First-principles data

Within r2SCAN meta-GGA, substitutional rhodium on the cobalt site in cobalt disilicide (Fm-3m) (remark: not checked against measurements) is found to have a formation energy relative to that of Rh's most stable site (extreme Co-rich limit, where a native defect costs no energy) of 0.00 eV, a formation energy relative to that of Rh's most stable site (extreme Si-rich limit, where a native defect costs no energy) of 0.00 eV and a formation energy relative to that of Rh's most stable site (chemical potentials midway between their two extremes) of 0.00 eV.
Within DFT (PBEsol), substitutional Rh (Rh_Sc) in the off-centre configuration in scandium trialuminide (Pm-3m) (remark: not checked against measurements) is found to have a formation energy relative to that of Rh's most stable site (extreme Al-rich limit, where a native defect costs no energy) of 0.00 eV, a formation energy relative to that of Rh's most stable site (extreme Sc-rich limit, where a native defect costs no energy) of 3.00 eV and a formation energy relative to that of Rh's most stable site (chemical potentials midway between their two extremes) of 1.31 eV.
Substitutional rhodium on the silicon site in cobalt monosilicide (P213) was studied in r2SCAN meta-GGA (remark: not checked against measurements; it's magnetic in only some functionals), where its formation energy relative to that of Rh's most stable site (extreme Co-rich limit, where a native defect costs no energy) equals 0.76 eV, its formation energy relative to that of Rh's most stable site (extreme Si-rich limit, where a native defect costs no energy) equals 4.12 eV and its formation energy relative to that of Rh's most stable site (chemical potentials midway between their two extremes) equals 2.44 eV.
Within RPBE, substitutional rhodium on the silicon site in molybdenum disilicide (I4/mmm) (remark: not checked against measurements) is found to have a formation energy relative to that of Rh's most stable site (extreme Mo-rich limit, where a native defect costs no energy) of 0.00 eV, a formation energy relative to that of Rh's most stable site (extreme Si-rich limit, where a native defect costs no energy) of 6.02 eV and a formation energy relative to that of Rh's most stable site (chemical potentials midway between their two extremes) of 2.00 eV.
Substitutional rhodium on the copper site in copper dialuminide (I4/mcm) was studied in DFT (PBEsol) (remark: not checked against measurements), where its formation energy relative to that of Rh's most stable site (extreme Cu-rich limit, where a native defect costs no energy) equals 0.00 eV, its formation energy relative to that of Rh's most stable site (extreme Al-rich limit, where a native defect costs no energy) equals 0.00 eV and its formation energy relative to that of Rh's most stable site (chemical potentials midway between their two extremes) equals 0.00 eV.